Calculated properties

At the r2SCAN+rVV10 level, monoclinic Hf$_{0.5}$Zr$_{0.5}$O$_2$, space group P21/c, doped with magnesium (3.12% of cation sites) and containing 1.56% compensating oxygen vacancies (epitaxial constraint: polar phase (001), biaxial strain -3%, orientation of lowest energy for this phase, 1 SQS, Zr$_{16}$Hf$_{15}$MgO$_{63}$) shows a mean Born effective charge of Mg of 2.26 e, a mean Born effective charge of Hf of 5.16 e, a mean Born effective charge of Zr of 5.25 e and a mean Born effective charge of O of -2.60 e.

According to r2SCAN+rVV10, vacancy-compensated Mg-doped Pca2₁ ZrO$_2$, Mg on 3.12% of cation sites and vacancies on 1.56% of O sites ((001) film, ε$_{xx}$ = ε$_{yy}$ = -2%, single SQS cell (Zr$_{31}$MgO$_{63}$)) has a mean Born effective charge of Mg of 2.27 e, a mean Born effective charge of Zr of 5.35 e and a mean Born effective charge of O of -2.67 e.

According to r2SCAN+rVV10, monoclinic HfO$_2$, space group P21/c, doped with magnesium (3.12% of cation sites) and containing 1.56% compensating oxygen vacancies (epitaxial constraint: polar phase (111), biaxial strain +3%, orientation of lowest energy for this phase, 1 SQS, Hf$_{31}$MgO$_{63}$) has a mean Born effective charge of Mg of 2.29 e, a mean Born effective charge of Hf of 5.12 e and a mean Born effective charge of O of -2.55 e.